{"compound": "Ca₂RuSn₂", "space_group": "C2/m, monoclinic", "method": "r2SCAN", "L*": 74, "color coordinate a*": -1, "yellowness (b*)": 1, "CIELAB chroma": 1}
{"compound": "Pd₆Cu₅P", "space_group": "Immm, orthorhombic", "method": "r2SCAN", "L*": 81, "color coordinate a*": 1, "yellowness (b*)": 7, "CIELAB chroma": 7}
{"compound": "Lu₃Pd₅", "space_group": "Cmcm, orthorhombic", "method": "r2SCAN", "L*": 75, "color coordinate a*": 2, "yellowness (b*)": 2, "CIELAB chroma": 3}
{"compound": "SrLaC₄", "space_group": "C2/m, monoclinic", "method": "r2SCAN", "L*": 37, "color coordinate a*": 46, "yellowness (b*)": 8, "CIELAB chroma": 47}